Computed values

r²SCAN predicts that K2Au2ICl3 [Cm] (remark: doubtful: the cell and its end members may not have kept one structure) has a mixing energy relative to KAuCl2 and KAuI2 in the R-3m structure of -8.522 meV atom⁻¹.